First-principles data

Formula, Symmetry, Case, Theory, Result
Ga₄As₃P, P4̄3m, Ga-site Si (SiGa), HSE06, (+1/0) CTL above the VBM 1.67 eV; (+1/0) CTL below the CBM 0.00 eV
B-tantalum(V) oxide, -, interstitial Ar atom (Arᵢ), HSE06, (+3/+2) CTL above the VBM 1.59 eV; (+3/+2) CTL below the CBM 3.11 eV; (+2/0) CTL above the VBM 1.67 eV; (+2/0) CTL below the CBM 3.04 eV